Q: What does ωB97X-D3(BJ) give for HfF4 + SiCl4 → HfClF3 + SiCl3F (gas-phase ligand exchange)?
A: The new Hf–Cl bond length in the first product is 2.34 Å, the Mayer bond order between the newly bonded Hf and Cl atoms in the first product is 1.08, the q_Hf (Hirshfeld, product 1) is 0.96 e, the length of the newly formed Si–F bond in the second product is 1.58 Å, the Mayer bond order of the second product's new silicon–fluorine bond is 1.18 and the net charge on Si in the second product from Hirshfeld population analysis is 0.42 e.